1. rhombohedral V3Fe5 in R32: PET-OMat-S (machine-learned potential) Hill-averaged shear modulus GH 81.47 GPa, Hill Young's modulus EH 210.3 GPa, c11 278.8 GPa, c12 112.3 GPa, c13 118.7 GPa, c33 252.3 GPa
2. rhombohedral YTl2InCl6 in R3: PET-OMat-S (machine-learned potential) Hill-averaged shear modulus GH 4.71 GPa, Hill Young's modulus EH 12.80 GPa, c11 24.25 GPa, c12 16.83 GPa, c13 11.40 GPa, c33 15.55 GPa
3. tetragonal Ca2AuSn in P4/mmm: PET-OMAD-S (machine-learned potential) Hill-averaged shear modulus GH 22.79 GPa, Hill Young's modulus EH 58.78 GPa, c11 63.94 GPa, c12 37.18 GPa, c13 35.98 GPa, c33 74.16 GPa
4. cubic NaPbSb in F-43m: MACE-MPA-0 (machine-learned potential) Hill-averaged shear modulus GH 2.51 GPa, Hill Young's modulus EH 7.31 GPa, c11 35.93 GPa, c12 22.76 GPa, c44 1.14 GPa, Hill-averaged Poisson ratio 0.455
5. tetragonal VNi8 in I4/mmm: MACE-MPA-0 (machine-learned potential) Hill-averaged shear modulus GH 94.09 GPa, Hill Young's modulus EH 245.9 GPa, c11 360.7 GPa, c12 100.2 GPa, c13 176.8 GPa, c33 282.0 GPa
6. orthorhombic HfCuGaAl in Pmmm: PET-OMAD-S (machine-learned potential) Hill-averaged shear modulus GH 64.60 GPa, Hill Young's modulus EH 162.7 GPa, Hill-averaged Poisson ratio 0.260, longitudinal acoustic velocity (polycrystalline average) 4.681 km s⁻¹, transverse sound velocity vt of the polycrystalline aggregate 2.668 km s⁻¹, θD from elastic constants 354.1 K
7. monoclinic Ba4FeCoO6 in C2/m: PBEsol Hill-averaged shear modulus GH 43.39 GPa, Hill Young's modulus EH 113.4 GPa, maximum zone-centre phonon frequency ω_max of the modelled cell 492.6 1/cm, highest spin magnetic moment among all atomic sites 2.401 μB, mixing enthalpy with respect to Immm Ba2FeO3 and Immm Ba2CoO3 -6.493 meV atom⁻¹, Hill-averaged Poisson ratio 0.307
8. Mg4ZnO5 in R-3m: PET-MAD-S 1.6 (machine-learned potential) Hill-averaged shear modulus GH 114.8 GPa, Hill Young's modulus EH 279.1 GPa, c11 335.5 GPa, c12 83.91 GPa, c13 71.16 GPa, c33 345.9 GPa